Calculated properties

1. RhAl in Pm-3m, nickel impurity atoms dissolved, element-rich limits at μ_i = μ_i(pure element) or where a vacancy formation energy reaches zero, other compounds neglected: RPBE on r2SCAN geometries (remark: the same calculation in r2SCAN missed its lab check; this route is in doubt) equilibrium activation energy of diffusion by Rh vacancies, from its most stable site (Rh-rich) 5.86 eV, equilibrium activation energy of diffusion by Rh vacancies, from its most stable site (Al-rich) 3.05 eV
2. 4H-SiC in P6_3mc, Ir_Si defect, 4H polytype, charge -2, spin 3/2, on the hexagonal site of Si, about C3v symmetry, nucleus: Si with 4 C at 1.83 to 1.90 Å, 3.09 Å from the atom with the most spin, mean of 3 alike: HSE net spin on the atom (in its Voronoi cell) 0.026 electrons, net s spin on the atom (in its PAW sphere) 0.003 electrons, net p spin on the atom (in its PAW sphere) 0.004 electrons, net d spin on the atom (in its PAW sphere) 0.005 electrons
3. Al(CH3)2Cl* + Ti(CH3)Cl3* → Al(CH3)2Cl2* + Ti(CH3)Cl2* step on the (110) surface of Al3Ti with Al termination: RPBE//rev-vdW-DF2 (remark: an adsorbate has partly split; further bonds break past the saddle) activation barrier from the separately adsorbed reactants 0.88 eV
4. wurtzite AlN in P63mc, Na on Al's site, charge 0, spin 1, about Cs symmetry, nucleus: Al with 4 N at 1.87 to 1.91 Å, 1.91 Å from the atom with the most spin, mean of 2 alike: r2SCAN on HSE06 geometries quadrupole coupling eQVzz/h of ²⁷Al 5.73 MHz, net spin on the atom (in its Voronoi cell) -0.001 electrons
5. hydroxylated α-Al2O3(0001), with 15.3 bridging OH per nm², band of the C-C stretch of CH3 bonded to C (mixed with the bend of OH bonded to two Al; twist of CH2 bonded to C and Ru; the higher in wavenumber of 2 such; one mode per cell) at the reacting site after the step Ru(dmbd)(CO)3 → Ru(dmbd)(CO)2* + CO (dmbd = 2,3-dimethylbutadiene), 1.4 nm² cell: GGA-PBEsol (remark: the product may have lower forms) mean length of the stretching bonds 1.497 Å
6. alpha-quartz SiO2 in P3_221, Cu_i-C_O associate, N↑ − N↓ equivalent to 1 μB at q = 0 and 0 μB at q = -1, higher-lying local minimum at q = -1: DD-r2SCAN transition level above valence band (0/-1) 7.46 eV, transition level below conduction band (0/-1) 3.12 eV
7. InGaZnO4 in P2/m, Li_Zn-F_O associate, ordered cations, at the O site with nearest neighbours 3 In + 1 Zn (d_avg = 2.12 Å), spin moment 2 μB in the +2 charge state and 1 μB in the +1 charge state: DD-r2SCAN (remark: from an extrapolated curve; such values missed their lab check) relaxation energy (charge +2, from the geometry of charge +1) 1.05 eV, Huang Rhys factor (charge +2, from the geometry of charge +1) 30
8. lone Cu adatom on two epitaxial Ag monolayers strained to the in-plane lattice of the underlying Ru(0001): r2SCAN+rVV10 (remark: this method missed its lab check on metal adatoms; the adatom is metastable, as it's lower once it enters or rearranges the surface; the added element's arrangement is assumed) adsorption energy from the free atom (negative if bound) -2.804 eV
9. gas-phase dissociative electron attachment e⁻ + TeCl(NEt2) → TeCl + NEt2⁻: r2SCAN-D4//ωB97X-D3(BJ) (remark: not checked against measurements) thermochemical threshold energy at 0 K 1.17 eV
10. surface step AlH(CH3)2(ads) → AlH(CH3)(ads) + CH3(ads) on Al/Ir-terminated IrAl(110) with a preadsorbed F coverage of 9.8 nm⁻², A = 1.02 nm²: rev-vdW-DF2 (remark: the layer has a lower arrangement that the search missed; the saddle has no imaginary mode on a rigid slab; the surface itself rearranges; the layer rearranges into a higher form than its reference, and a lower one may exist; the search may have missed a lower arrangement of the layer; may include a further rebuilding of the surface) Al-C distance in the transition state (breaking bond) 2.78 Å, net Bader charge on the adsorbate in the transition state 1.21 e, zero-point correction to the forward barrier -0.01 eV
11. half-monolayer (2×1) phase of O in triply coordinated sites on Mo(110), N atom (in C6H14N; bonded to 2 C, and to 2 Mo of the surface) of the adsorbed product of the step SiH3(NiPr2) → SiH3* + NiPr2*, adsorbed at an areal density of 0.89/nm²: PBEsol ΔSCF on r2SCAN+rVV10 geometries (remark: its lab check passed, but had no case like this; the product may have lower forms) core-level N 1s binding energy (from the Fermi level, calibrated to one measured line) 397.99 eV
12. bare RuAl (110) substrate, C atom (bonded to H, 2 C and Ru; C-C 1.50 to 1.51 Å, C-Ru 2.14 Å) of intact adsorbed RuCp2, adsorbed at an areal density of 1.00/nm²: r2SCAN ΔSCF on r2SCAN+rVV10 geometries (remark: not checked against measurements; partly dissociated, with a bond stretched by over 18%; at best metastable, as a reacted form is lower) core-level C 1s binding-energy shift (relative to C bonded to H, 2 C and Ru in gaseous RuCp2, after adding the adsorbate-free surface's work function) -1.49 eV, initial-state part of the C 1s shift (relative to C bonded to H, 2 C and Ru in gaseous RuCp2, after adding the adsorbate-free surface's work function) 1.01 eV, final-state (screening) part of the C 1s shift (relative to C bonded to H, 2 C and Ru in gaseous RuCp2, after adding the adsorbate-free surface's work function) -2.50 eV